Simulation summary

According to r2SCAN+U, NiTaO(PO4)2 (space group Pnma) has a formation energy from the elements of -2.33 eV/atom.

According to r2SCAN + spin-orbit coupling, K2TeF6 (space group P31c) has a hole-band spin splitting of 4 meV and a spin-orbit-induced spin splitting in the conduction band of 0.00 meV.

According to r2SCAN+rVV10, Cs5H3I2 (space group C2/m) has a volume per atom of 41.4 A^3/atom.

At the r2SCAN level, Ca2LaPt9 (space group R-3m) shows a La quadrupolar coupling constant C_Q (absolute value) of 75.7 MHz and a maximum lanthanum nuclear quadrupole resonance (NQR) frequency of 16.2 MHz.

At the r2SCAN level, AgPtF6 (space group P-1) shows an effective mass of electrons of 13.00 mₑ.

At the r2SCAN+rVV10 level, Fr2LuAgBr6 (space group Fm-3m) shows an E above hull of 0.0 meV atom⁻¹, a ρ of 5.86 g/cm^3 and a ΔE_f with SOC of -1.775 eV/atom.

According to r2SCAN+rVV10, Cs2AgNbS4 (space group Fddd) has a bulk modulus K of 19 GPa.

At the r2SCAN level, HfTi6Nb (space group Amm2) shows a maximum sphere-projected spin moment of 0.71 μB.